First-principles data

* Ruddlesden-Popper Sr3Ti2O7 with 1 La for Sr and 1 Al for Ti in 2 formula units, lowest arrangement found, stress-free, space group Amm2, the ideal Ruddlesden-Popper cell's axes a ≤ b: PBEsol on r2SCAN+rVV10 geometries (remark: this method missed its lab check) aa component of the electronic dielectric tensor 5.19, b-axis optical permittivity 5.19, high-frequency dielectric constant along c 5.07
* Hf-substituted perovskite SrTiO₃ (5 Hf on Ti sites per 8 formula units), single SQS, zero stress, space group P1, pseudocubic axes with a ≤ b ≤ c: LDA (remark: the same calculation in PBEsol on the r2SCAN+rVV10 structure missed its lab check) aa component of the electronic dielectric tensor 4.94, b-axis optical permittivity 4.95, high-frequency dielectric constant along c 5.03
* TiO₂ in the rutile structure with Sc on 2 of the Ti sites and 1 O site left vacant in 8 formula units, most stable configuration found, (001)-oriented film, 0% in-plane biaxial strain, Imm2 symmetry, axes of the ideal rutile cell (a ≤ b): PBEsol (remark: the same calculation in PBEsol on the r2SCAN+rVV10 structure missed its lab check) aa component of the electronic dielectric tensor 5.72, b-axis optical permittivity 5.72, high-frequency dielectric constant along c 6.42
* rutile-based superlattice of TiO₂ and SiO₂ layered parallel to the (001) plane, period of 3 + 3 cation planes, relaxed to zero stress, Amm2 symmetry, axes referred to ideal rutile with a ≤ b: LDA (remark: the same calculation in PBEsol on the r2SCAN+rVV10 structure missed its lab check) aa component of the electronic dielectric tensor 5.39, b-axis optical permittivity 5.39, high-frequency dielectric constant along c 5.87
* rutile TiO2, (101) film strained 50% of the way to the lattice of WO2, space group P1, the ideal rutile cell's axes: LDA (remark: the same calculation in PBEsol on the r2SCAN+rVV10 structure missed its lab check) aa component of the electronic dielectric tensor 6.94, b-axis optical permittivity 7.14, high-frequency dielectric constant along c 8.83
* TiO₂ with a rutile-type crystal structure, (001) film, -3% biaxial strain, space group P42/mnm, ideal rutile axes with a ≤ b: PBEsol on r2SCAN+rVV10 geometries (remark: this method missed its lab check) aa component of the electronic dielectric tensor 7.69, b-axis optical permittivity 7.69, high-frequency dielectric constant along c 8.64
* anatase TiO₂:Ge (1 Ge_Ti per 16 f.u.), unstressed P-4m2 structure, a ≤ b in the ideal anatase setting: PBEsol on r2SCAN+rVV10 geometries (remark: this method missed its lab check) aa component of the electronic dielectric tensor 6.66, b-axis optical permittivity 6.66, high-frequency dielectric constant along c 6.17
* anatase TiO2 with 2 Al for Ti and 2 interstitial Li in 8 formula units, lowest arrangement found, stress-free, space group P-4m2, the ideal anatase cell's axes a ≤ b: PBEsol (remark: the same calculation in PBEsol on the r2SCAN+rVV10 structure missed its lab check) aa component of the electronic dielectric tensor 6.08, b-axis optical permittivity 6.08, high-frequency dielectric constant along c 5.22
* rutile-structured TiO₂ with Ti-site co-substitution of 2 La and 1 Mo per 8-f.u. supercell, lowest-energy config. found, stress = 0, SG P1, ideal rutile axes, a ≤ b: LDA (remark: the same calculation in PBEsol on the r2SCAN+rVV10 structure missed its lab check; the rutile cell is partly reconstructed) aa component of the electronic dielectric tensor 5.28, b-axis optical permittivity 5.16, high-frequency dielectric constant along c 5.57
* (Sc, Cl) co-doped rutile TiO₂ with 2 Sc replacing Ti and 2 Cl replacing O in 8 formula units, lowest arrangement found, stress-free, space group Imma, the ideal rutile cell's axes a ≤ b: PBEsol on r2SCAN+rVV10 geometries (remark: this method missed its lab check) aa component of the electronic dielectric tensor 6.21, b-axis optical permittivity 6.21, high-frequency dielectric constant along c 6.95
* Sr₅Ti₄O₁₃ (Ruddlesden-Popper), stress-free, space group Ccce, the ideal Ruddlesden-Popper cell's axes a ≤ b: PBEsol on r2SCAN+rVV10 geometries (remark: this method missed its lab check) aa component of the electronic dielectric tensor 5.88, b-axis optical permittivity 5.88, high-frequency dielectric constant along c 5.67
* perovskite SrTiO3, (001) film at -2% biaxial strain, space group I4cm, pseudocubic axes a ≤ b: PBEsol (remark: the same calculation in PBEsol on the r2SCAN+rVV10 structure missed its lab check) aa component of the electronic dielectric tensor 6.22, b-axis optical permittivity 6.22, high-frequency dielectric constant along c 5.75